First-principles data

Task: estimate the HSE06 result for a neutral missing rubidium atom (v_Rb) in Bi2AuRb2Cs3 (space group No. 166) (32-atom simulation cell).
Answer: computed max. energy gap near EF 0.749 eV, total magnetic moment per cell 1 μ_B and maximum atom-resolved spin moment 0.062 μ_B